When O2PdRh delafossite (uniaxial [0001] strain of -1.6%) is calculated with PBEsol, the atomic volume is 12 Å³/atom.